- thermal ALD of PtSi on Si-terminated PtSi(011) (axes b < a < c) from Pt(acac)2, then SiH3CH3, doses: 10 Pa for 2 s then 100 Pa for 10 s, with 5 s purges, acac: acetylacetonate: a mean-field microkinetic model on RPBE//rev-vdW-DF2 (worse than guessing on published processes) (remark: this model missed its lab check; the model has no sink for the precursor's carbon, so any that stays limits growth; saturation is unsure, as dense layers rebuild the surface; no growth of PtSi, with solid C favoured; that may be false, as this functional puts deposition too far uphill) net areal density of Pt atoms added per cycle at 300 °C 0.00 atoms/nm², net areal density of Si atoms added per cycle at 300 °C 0.00 atoms/nm²